Task: estimate the r²SCAN + one-dimensional multiphonon theory with HSE06 coupling result for S incorporated on the N sublattice next to a N-site vacancy in GaN (N↑ − N↓ equivalent to 1 μB at q = +1 and 0 μB at q = 0) (remark: other routes probably dominate; such values missed their lab check badly, and real capture can be far faster).
Answer: direct multiphonon capture cross-section at 300 K (hole capture at charge 0) 3.5e-21 cm²

Task: estimate the r²SCAN + one-dimensional multiphonon theory with HSE06 coupling result for Au incorporated on the Si sublattice in 3C-SiC (No. 216) (N↑ − N↓ equivalent to 2 μB at q = +1 and 3 μB at q = 0) (remark: other routes probably dominate; such values missed their lab check badly, and real capture can be far faster).
Answer: direct multiphonon capture cross-section at 300 K (electron capture at charge +1) 5.7e-21 cm²

Q: What does DD-r²SCAN + one-dimensional multiphonon theory with HSE06 coupling give for Si incorporated on the Hf sublattice next to an O-site vacancy in monoclinic HfO₂ (on O bonded to 3 Hf at 2.08 Å on average, magnetization 0 μB per cell at charge -2 and 1 μB per cell at charge -3, not the lowest-energy form at charge -3) (remark: a lower electronic state was found; it has rearranged away from the named sites; one charge is never the lowest (negative U); such values missed their lab check badly, and real capture can be far faster)?
A: The direct multiphonon capture cross-section at 300 K (electron capture at charge -2) is 2.4e-18 cm².